Compound; Symmetry; Case; Method; Remark; Result
tetragonal CuAu; P4/mmm; coherent twin interface on the (111) plane; DFT (r2SCAN); not checked against measurements; fault energy per unit area 4.8 mJ/m²
AlN; -; (V(Al) + H(i)) complex, charge 0, spin 1, about Cs symmetry, nucleus: Al with 4 N at 1.84 to 1.92 Å, 4.55 Å from the atom with the most spin; PBEsol on HSE06 geometries; the isotropic part lacks core polarization; "²⁷Al isotropic hyperfine coupling constant -5.48 MHz; ²⁷Al dipolar hyperfine coupling b (A_∥ = a_iso + 2b) 0.64 MHz"
amorphous InGaZnO4 of low density (4.75 g/cm³); -; O atom (bonded to 2 In and 2 Ga at 1.88 to 2.41 Å), defect-free, quenched sample 6; DFT (r2SCAN); "such values missed their lab check; a learned potential made the glass"; "¹⁷O quadrupole coupling constant (C_Q) -3.04 MHz; asymmetry parameter of the nuclear quadrupole interaction 0.86"
cubic TiC; -; Ta(Ti) center; RPBE; not checked against measurements; "defect relaxation volume 2.2 Å3; formation energy sensitivity to equibiaxial tensile strain in the (001) plane, ∂E_form/∂ε -50 meV/%; formation energy change per unit tensile strain under [100] uniaxial stress -20 meV/%"